DFT results

ZnO:Ti (P6_3mc, N_Ti = 8.8×10²⁰ cm⁻³, substitutional on 2.08% of the Zn sublattice), neutral impurities periodically arranged on sites of 3m symmetry, cell dimensions from r2SCAN for the undoped crystal by r2SCAN meta-GGA (remark: not checked against measurements) → mean Ti nearest-neighbour bond length 1.844 Å, shortest nearest-neighbour bond length at the titanium atom 1.843 Å, maximum nearest-neighbour distance of Ti 1.844 Å, Ti off-center displacement 0.00 Å, mean undoped-host bond length at the substitution site 1.973 Å